Calculated properties

With LDA, we obtain for wurtzite GaN doped with 8.33% Y on the cation sites (σ = 0, Ga₄₄Y₄N₄₈ SQS (one configuration), lowest path found for P reversal of 48 f.u., no constraint on the path) (remark: not checked against measurements) an energy barrier to polarisation reversal, ΔEb of 102.6 meV per formula unit.
Calculations on polar orthorhombic Hf₀.₅Zr₀.₅O₂ (space group Pca2_1) with 6.25% of the cations replaced by Y and 3.12% of the anions replaced by F (0 GPa, one Hf₁₅Zr₁₅Y₂O₆₂F₂ quasirandom supercell, spatially uniform +P to −P switching, cross-plane oxygen motion through Pbcm) with LDA (remark: not checked against measurements) yield an energy barrier to polarisation reversal, ΔEb of 143.6 meV per formula unit, an energy difference between the reversed and initial states at fixed dopant positions of 0.9 meV per formula unit and a Ps = ΔP/2 along the c axis of 64.9 μC/cm².
Calculations on Zn/Ti co-substituted wurtzite AlN with cation-site fractions of 12.5% Zn and 12.5% Ti (cell relaxed to zero stress, single Al₃₆Zn₆Ti₆N₄₈ SQS, all units switched together via the layered hexagonal phase) with LDA (remark: not checked against measurements) yield an energy barrier to polarisation reversal, ΔEb of 124.8 meV per formula unit, an energy difference between the reversed and initial states at fixed dopant positions of -4.2 meV per formula unit and a Ps = ΔP/2 along the c axis of 130.2 μC/cm².
Calculations on Zn/Ta co-substituted wurtzite AlN with cation-site fractions of 8.33% Zn and 4.17% Ta (σ = 0, Al₄₂Zn₄Ta₂N₄₈ SQS (one configuration), lowest path found for P reversal of 48 f.u., no constraint on the path) with r2SCAN (remark: not checked against measurements) yield an energy barrier to polarisation reversal, ΔEb of 83.0 meV per formula unit.
With r2SCAN, we obtain for wurtzite AlN doped with 16.7% La on the cation sites ((0001) film under +1% biaxial strain, one quasirandom Al₄₀La₈N₄₈ supercell, lowest of the unconstrained polarization-reversal paths found, 48 f.u. reversed) (remark: not checked against measurements) an energy barrier to polarisation reversal, ΔEb of 42.8 meV per formula unit.
Calculations on polar orthorhombic (Pca21) HfO2 with Te on 6.25% of the cation sites (stress-free, one quasi-random Hf30Te2O64 cell, lowest unconstrained path found for polarization reversal in 32 formula units) with r2SCAN+rVV10 (remark: not checked against measurements) yield an energy barrier to polarisation reversal, ΔEb of 55.9 meV per formula unit.
With PBEsol, we obtain for polar orthorhombic (Pca21) ZrO2 with Ce on 6.25% of the cation sites (stress-free, one quasi-random Zr30Ce2O64 cell, lowest unconstrained path found for polarization reversal in 32 formula units) (remark: not checked against measurements) an energy barrier to polarisation reversal, ΔEb of 29.8 meV per formula unit.
With LDA, we obtain for wurtzite-type GaN containing Si at 12.5% of cation sites and charge-balancing cation vacancies at 4.17% of cation sites (cell relaxed to zero stress, single Ga₄₀Si₆N₄₈ SQS, all units switched together via the layered hexagonal phase) (remark: not checked against measurements) an energy barrier to polarisation reversal, ΔEb of 422.9 meV per formula unit, an energy difference between the reversed and initial states at fixed dopant positions of 8.5 meV per formula unit and a Ps = ΔP/2 along the c axis of 139.2 μC/cm².
With PBEsol, we obtain for cation-codoped polar orthorhombic Hf₀.₅Zr₀.₅O₂ containing In (3.12% of cation sites) and Ta (3.12% of cation sites) (zero external stress, single Hf₁₅Zr₁₅InTaO₆₄ SQS cell, concerted ferroelectric switching via tetragonal geometry) (remark: not checked against measurements) an energy barrier to polarisation reversal, ΔEb of 58.4 meV per formula unit, an energy difference between the reversed and initial states at fixed dopant positions of -0.3 meV per formula unit and a Ps = ΔP/2 along the c axis of 54.2 μC/cm².
With r2SCAN, we obtain for wurtzite Al0.75Sc0.25N with Mg on 4.17% of the cation sites and O on 4.17% of the anion sites (stress-free, one quasi-random Al34Sc12Mg2N46O2 cell, uniform polarization reversal through the layered hexagonal structure) (remark: not checked against measurements) an energy barrier to polarisation reversal, ΔEb of 122.2 meV per formula unit and an energy difference between the reversed and initial states at fixed dopant positions of 9.8 meV per formula unit.
Calculations on wurtzite AlN with Gd on 16.7% of the cation sites ((0001) film at +3% biaxial strain, one quasi-random Al40Gd8N48 cell, lowest unconstrained path found for polarization reversal in 48 formula units) with r2SCAN+rVV10 (remark: not checked against measurements) yield an energy barrier to polarisation reversal, ΔEb of 53.7 meV per formula unit.
With PBEsol, we obtain for wurtzite GaN doped with 33.3% In on the cation sites ((0001) film under -1% biaxial strain, one quasirandom Ga₃₂In₁₆N₄₈ supercell, lowest of the unconstrained polarization-reversal paths found, 48 f.u. reversed) (remark: not checked against measurements) an energy barrier to polarisation reversal, ΔEb of 108.6 meV per formula unit.
With LDA, we obtain for HfO₂:Ca (Pca2₁, 3.12% cation-site substitution, 1.56% of O sites vacant for charge balance) ((001) film under -2% biaxial strain, one quasirandom Hf₃₁CaO₆₃ supercell, lowest of the unconstrained polarization-reversal paths found, 32 f.u. reversed) (remark: not checked against measurements) an energy barrier to polarisation reversal, ΔEb of 30.5 meV per formula unit.
Calculations on polar orthorhombic HfO₂ (space group 29) with a cation-site Ce fraction of 6.25% ((111) film under -2% biaxial strain, one quasirandom Hf₃₀Ce₂O₆₄ supercell, lowest of the unconstrained polarization-reversal paths found, 32 f.u. reversed) with LDA (remark: not checked against measurements) yield an energy barrier to polarisation reversal, ΔEb of 34.2 meV per formula unit.
With HSE06 on r2SCAN+rVV10 geometries, we obtain for polar orthorhombic (Pca21) Hf0.5Zr0.5O2 with Dy on 6.25% of the cation sites and compensating vacancies on 1.56% of the O sites (stress-free, one quasi-random Hf15Zr15Dy2O63 cell, lowest unconstrained path found for polarization reversal in 32 formula units) (remark: not checked against measurements) an energy barrier to polarisation reversal, ΔEb of 39.7 meV per formula unit.
Calculations on polar orthorhombic (Pca21) HfO₂ ((011) orientation, +2% biaxial strain, uniform P reversal, SA pathway (O across the cation planes) via Pbcm) with PBEsol (remark: not checked against measurements) yield an energy barrier to polarisation reversal, ΔEb of 165.7 meV per formula unit and a Ps = ΔP/2 along the c axis of 70.8 μC/cm².